Computed values

When the reaction NiCp2(g) + 20 N2O(g) → Ni(s) + 10 CO2(g) + 5 H2(g) + 20 N2(g) is calculated with ωB97M(2) with measured sublimation enthalpies (remark: the same calculation in ωB97M-V missed its lab check), the enthalpy of reaction at 298 K is -60.41 eV.
We ran ωB97M-V with measured sublimation enthalpies on the reaction 2 AlH3(N(CH3)3)(g) + 2 WOCl4(g) → W(s) + WO2Cl2(g) + 2 AlCl3(g) + 2 N(CH3)3(g) + 3 H2(g) (remark: this method missed its lab check) and found that its enthalpy of reaction at 298 K is -5.53 eV.
When the reaction MoO2I2(g) + 2 N2H4(g) → Mo(s) + 2 H2(g) + I2(g) + 2 N2(g) + 2 H2O(g) is calculated with ωB97M-V with measured sublimation enthalpies (remark: this method missed its lab check), the enthalpy of reaction at 298 K is -2.56 eV.
We ran CCSD(T) with measured sublimation enthalpies and rev-vdW-DF2's formation energy of the solid on the reaction Ti(N(CH3)2)4(g) + 3/2 SiH3Cl(g) → TiSi(s) + 1/2 SiHCl3(g) + 4 CH3NCH2(g) + 4 H2(g) and found that its enthalpy of reaction at 298 K is 4.05 eV.
We ran CCSD(T) with measured sublimation enthalpies and rev-vdW-DF2's formation energy of the solid on the reaction Ti(CH3)2Cp2(g) + 18 SiH2Cl2(g) → TiSi2(s) + 16 SiCl2(g) + 12 CH4(g) + 4 HCl(g) and found that its enthalpy of reaction at 298 K is 15.81 eV.
We ran ωB97M-V with measured sublimation enthalpies and rev-vdW-DF2's formation energy of the solid on the reaction Mo(CO)6(g) + 8 SiHCl3(g) → MoSi2(s) + 6 SiCl4(g) + 6 CO(g) + 4 H2(g) (remark: this method missed its lab check) and found that its enthalpy of reaction at 298 K is 0.73 eV.
When the reaction Ru(C6H6)(chd)(g) + 31/3 O3(g) → Ru(s) + 12 CO2(g) + 7 H2O(g) (chd: 1,3-cyclohexadiene) is calculated with ωB97M-V with measured sublimation enthalpies (remark: this method missed its lab check), the enthalpy of reaction at 298 K is -87.66 eV.
We ran ωB97M(2) with measured sublimation enthalpies and rev-vdW-DF2's formation energy of the solid on the reaction 5 MoCl4(g) + 29/3 SiH3N(CH3)2(g) → Mo5Si3(s) + 20/3 SiHCl3(g) + 29/3 CH3NCH2(g) + 16 H2(g) (remark: the same calculation in ωB97M-V missed its lab check) and found that its enthalpy of reaction at 298 K is -7.63 eV.
We ran ωB97M-V with measured sublimation enthalpies and rev-vdW-DF2's formation energy of the solid on the reaction Ni(CH2CHCH2)Cp(g) + 3 Al(CH3)3(g) → NiAl(s) + Al(CH3)2Cp(g) + Al(CH2CHCH2)(CH3)2(g) + 5 CH3(g) (remark: this method missed its lab check) and found that its enthalpy of reaction at 298 K is 6.00 eV.
When the reaction Co(Me-amd)2(g) + 8 N2O(g) → Co(s) + 4 CO2(g) + 4 HCN(g) + 7 H2(g) + 8 N2(g) (Me-amd: N,N'-dimethylacetamidinate) is calculated with ωB97M(2) with measured sublimation enthalpies (remark: the same calculation in ωB97M-V missed its lab check), the enthalpy of reaction at 298 K is -18.86 eV.